First-principles data

Formula  Symmetry  Case  Functional  Remark  Result
gaseous OsO3F  -  name: fluorotrioxoosmium  ωB97X-D3(BJ)  -  min. Os-O distance (centre to ligand) 1.680 angstrom; longest Os–O distance from the central atom to a ligand 1.720 angstrom; interatomic distance d(Os-F) 1.866 angstrom; narrowest F–Os–O angle 93 degrees; maximum F-Os-O angle 113 degrees; smallest ∠(O–Os–O) 109 degrees
pseudomorphic Zn on TiN(111), with a full layer of O in the places of the next N  -  -  DFT (PBEsol)  the same calculation in r2SCAN+rVV10 missed its lab check on wetting; an idealized termination  ΔEf (ML 1) per atom vs. unstrained bulk metal, negative for wetting 0.45 eV; differential formation energy per atom of monolayer 2 (reference: unstrained bulk metal) 0.16 eV; differential formation energy per atom of monolayer 3 (reference: unstrained bulk metal) 0.09 eV; Δγ = (EML/sub − E_sub − N E_bulk)/A 0.92 J/m^2; adsorption energy per atom of the first monolayer, free-atom reference (positive = exothermic) 1.14 eV
cubic ZrN  Fm-3m, No. 225  nickel at an interstitial site  DFT (r2SCAN)  -  Bader charge on Ni 0.18 e; local magnetic moment on Ni 0.0 μB; defect relaxation volume 14.4 Å^3; shortest Ni-N interatomic distance 2.02 angstrom; shortest Ni-Zr interatomic distance 2.28 angstrom
the reaction NH3* → NH2* + H* on Ru(0001) precovered with 1.9 (Cp) per nm²  -  1.59 nm² cell  r²SCAN+rVV10//rev-vdW-DF2  not checked against measurements  reaction energy at infinite separation of the adsorbed species -0.47 eV
clean (0001)-oriented α-Al2O3 surface  -  N atom (in C8H24N4Ta; bonded to 2 C and Ta, and to Al of the surface; one of 2 alike) of reacted Ta(NMe2)5 (split into C8H24N4Ta (on Al and O) and C2H6N (on Al)), coverage 0.73 per nm²  PBEsol ΔSCF on r²SCAN+rVV10 geometries  not checked against measurements; other products may be lower  core-level N 1s binding-energy shift (relative to N bonded to 2 C and Ta in gaseous Ta(NMe2)5, the mean over its unlike such atoms) 1.44 eV
Ni at the Cu/β-Si3N4 coincidence phase boundary, (111) plane of Cu against (0001) plane of β-Si3N4  -  one solute atom per 0.50 nm², matched at 9:1 surface cells, rotated by 0°, Si3N4 strained by -0.3% and -0.3%  DFT (r2SCAN)  this method missed its lab check; an idealized interface, with no sites tried inside the Si3N4; the conductor would break within itself first; the fracture surfaces are metastable; includes a transfer of charge that parted faces wouldn't have  Rice-Wang strengthening energy per solute atom (positive = strengthening, negative = embrittling), solute remaining on the Si3N4 surface 0.52 eV; change in ideal work of separation per unit area on solute segregation, solute remaining on the Si3N4 surface 0.17 J/m^2
ferroelectric orthorhombic ZrO2  -  boron-for-zirconium substitution  DD-RSH-CAM  the carriers may be the host's own; a charge may not be stable; this method missed its lab check  ε(+3/+2) − Ev 1.27 eV; Ec − ε(+3/+2) 5.20 eV
hydroxylated monoclinic HfO2(-111), with 2.3 terminal OH and 2.3 bridging OH per nm²  -  HfCl4 adsorbed, 1.31 nm² cell  rev-vdW-DF2//r²SCAN+rVV10  not checked against measurements  adsorption energy of the intact molecule, negative when bound -2.48 eV
C1 (CaF2-type) CoSi2 with W substituted on Si sites at the Σ11 (113)[1-10] symmetric tilt grain boundary  -  substituting on the most compressed Si site, one solute atom per 0.94 nm²  DFT (r2SCAN)  not checked against measurements; the solute relaxes over 1 Å off that site  impurity segregation energy with respect to a substitutional lattice site in bulk CoSi2 (negative if bound) 0.52 eV
reaction Ti(N(CH3)2)2Cl* → Ti(N(CH3)2)2* + Cl* on Al-terminated Al3Ti(110)  -  -  r²SCAN+rVV10//rev-vdW-DF2  the same calculation in rev-vdW-DF2 missed its lab check; may include the slab's own magnetism  activation energy from the adsorbed reactant 0.38 eV
AlH2I* → AlHI* + H* on Al/Sc-terminated Al3Sc(111)  -  -  RPBE//rev-vdW-DF2  this method puts whole depositions too far uphill  reaction energy at infinite separation of the adsorbed species -0.53 eV
hexagonal BaTaSe3  P6_3/mmc, No. 194  r2SCAN structure  LAK  without dispersion, so weakly bound layers or chains may lie too far apart  ballistic-limit conductance per cross-sectional area, current crossing the (0001) plane 0.207 ×10¹⁵ S/m²; ballistic-limit conductance per cross-sectional area, current crossing the (10-10) plane 0.0937 ×10¹⁵ S/m²; ballistic-limit conductance per cross-sectional area, current crossing the (11-20) plane 0.0966 ×10¹⁵ S/m²; ballistic-limit conductance per cross-sectional area, current crossing the (10-11) plane 0.174 ×10¹⁵ S/m²